Calculated properties

amorphous InGaZnO4 (cooled at 270 K/ps), In atom (bonded to 5 O; 3.08 Å from the defect) at interstitial H (charge +1; as a hydroxyl; nearest metals Zn at 2.5 Å, Ga at 2.6 Å, In at 2.6 Å, Zn at 2.9 Å and In at 3.1 Å)
functional: r2SCAN
remark: such values missed their lab check, which had only other elements; a learned potential made the glass
quadrupole coupling C_Q of ¹¹⁵In: 253 MHz
field-gradient asymmetry η: 0.49